{"compound": "HgZn5S4Se2", "space_group": "P1", "system": "neutral S-on-Se antisite (next to 4 Zn), 24-atom cell", "method": "DFT (r2SCAN)", "computed widest DOS gap near the Fermi level EF [eV]": 1.334, "computed energy of the lowest unoccupied state relative to the highest occupied state [eV]": 1.334}
{"compound": "L12 Co3Ta", "system": "Ga_Co, substitution level 1/24", "method": "SOGGA11", "DOS near EF (about ±0.4 eV) [states/eV per atom]": 1.131}
{"compound": "MnCoGe (manganese cobalt germanide)", "space_group": "P6_3/mmc", "system": "(10-10) surface, 10.4 Å thick layer", "method": "DFT-LDA", "work function φ [eV]": 4.88}
{"compound": "B1 UAs", "method": "HISS", "remark": "doubtful: the cells may be in different spin or electronic states, so their differences needn't come from the stated change", "magnetic moment per atom [μB per atom]": 1.44}
{"compound": "InAlPAs", "space_group": "Cm", "system": "(010) surface, 6.1 Å film", "method": "DFT (PBEsol)", "surface energy σ [J/m2]": 0.77}
{"compound": "AgIn6Au5Sn3", "space_group": "P1", "system": "Ga substituting for In (site 1 of 6), 1 in 12", "method": "DFT (PBEsol)", "a-axis length [angstrom]": 4.580, "b [angstrom]": 7.969, "lattice parameter c [angstrom]": 10.36, "average distance from the dopant site to its 10 nearest neighbors [angstrom]": 3.050, "volume change per atom [%]": -0.939}
{"compound": "Hf3C2Si", "space_group": "P6_3/mmc", "system": "Ge_Si, 25% Ge substitution", "method": "r2SCAN+SOC", "DOS near EF (about ±0.4 eV) [states/eV per atom]": 0.251}
{"compound": "Ti-Ru-Pt compound Ti3Ru2Pt", "space_group": "P4/mmm", "system": "(101) surface, 8.8 Å thick layer", "method": "MACE-MPA-0 (machine-learned potential)", "surface energy σ [J/m2]": 2.29}
{"compound": "Cu3Ga8Ge4 (copper gallium germanide)", "space_group": "C2", "method": "DFT-LDA", "remark": "doubtful: it includes the strain energy of another functional's geometry", "formation energy per atom [eV atom⁻¹]": 0.03}
{"compound": "Ba2TeH2", "space_group": "I4/mmm", "method": "DFT (PBEsol)", "Voigt–Reuss–Hill shear modulus [GPa]": 18.08, "VRH-averaged elastic modulus E [GPa]": 45.97, "single-crystal elastic constant C11 [GPa]": 72.97, "single-crystal elastic constant C12 [GPa]": 15.86, "single-crystal elastic constant C13 [GPa]": 22.59}
{"compound": "Nb5Au", "space_group": "Cmmm", "system": "(100) surface, 9.2 Å film", "method": "DFT-LDA", "computed Eg [eV]": 0.00}
{"compound": "Ni2Nb2GeSi", "space_group": "Pmc2_1", "method": "DFT (PBEsol)", "formation energy per atom [eV atom⁻¹]": -0.69}
{"compound": "Ti3MoSi4 (titanium molybdenum silicide)", "space_group": "Cmc2_1", "system": "V_Mo^{×}, 32-atom supercell, referenced to the pure elements", "method": "vdW-DF-C09", "remark": "doubtful: it includes the strain energy of another functional's geometry", "formation energy [eV]": 1.71}
{"compound": "RhLi2O2F", "space_group": "P-3m1", "system": "V_Rh^{×}, 54 atoms per supercell", "method": "DFT (PBEsol)", "total spin moment ms of the cell [Bohr magnetons]": 3, "largest atomic spin magnetic moment [Bohr magnetons]": 0.252}
{"compound": "Ga4AsSb3", "space_group": "Cm", "system": "Sb_i^{×}, 32 atoms per supercell", "method": "DFT (r2SCAN)", "maximum atomic displacement in the host lattice [angstrom]": 2.038}
{"compound": "Sc-Ir-Ni compound Sc3Ir2Ni", "space_group": "P4/mmm", "method": "DFT (r2SCAN)", "formation energy per atom [eV atom⁻¹]": -0.93}
{"compound": "Mg-Nb-Ir compound MgNb2Ir2", "space_group": "P4/mbm", "system": "(100) surface, 7.6 Å thick layer", "method": "hybrid DFT (HSE06)", "remark": "doubtful: it includes the strain energy of another functional's geometry", "surface energy σ [J/m2]": 2.70}
{"compound": "Fe-Co compound Fe2Co", "space_group": "P-3m1", "method": "DFT-LDA", "magnetic moment per atom [μB per atom]": 2.21}
{"compound": "AlB2P3", "space_group": "Pmm2", "system": "V_B^{×} (site 3 of 3), 48 atoms per supercell", "method": "TASK", "computed widest DOS gap near the Fermi level EF [eV]": 0.710, "computed energy of the lowest unoccupied state relative to the highest occupied state [eV]": 0.000}
{"compound": "YSc2In3N6 (yttrium scandium indium nitride)", "space_group": "Pmmm", "method": "hybrid DFT (HSE06)", "computed widest DOS gap near the Fermi level EF [eV]": 1.202, "computed energy of the lowest unoccupied state relative to the highest occupied state [eV]": 1.202}
{"compound": "Sc3O", "space_group": "R-3c", "method": "DFT (PBEsol)", "single-crystal elastic constant C33 [GPa]": 179.9, "single-crystal elastic constant C44 [GPa]": 57.95, "Voigt-Reuss-Hill Poisson ratio ν_VRH": 0.267, "polycrystalline longitudinal sound velocity [km s⁻¹]": 6.662, "transverse wave speed cT in a polycrystalline solid [km s⁻¹]": 3.758, "θD from elastic constants [K]": 482.4}
{"compound": "Ti2In5", "space_group": "P4/mbm", "system": "Ag substituting for Ti, 1 in 8", "method": "DFT (r2SCAN)", "a-axis length [angstrom]": 10.01, "lattice parameter c [angstrom]": 3.019, "average distance from the dopant site to its 12 nearest neighbors [angstrom]": 3.038, "volume change per atom [%]": 0.699}
{"compound": "TaMo3Se8 (tantalum molybdenum selenide)", "space_group": "Pm", "system": "2D sheet, 1-layer", "method": "hybrid DFT (HSE06)", "DOS near EF (about ±0.2 eV) [states/eV per atom]": 0.275}
{"compound": "Al5Ge (aluminum germanide)", "space_group": "Cmmm", "system": "Ge_Al^{×} (site 3 of 3), 36-atom supercell, Al-rich conditions", "method": "optB86b-vdW", "remark": "doubtful: it includes the strain energy of another functional's geometry", "formation energy [eV]": -0.01}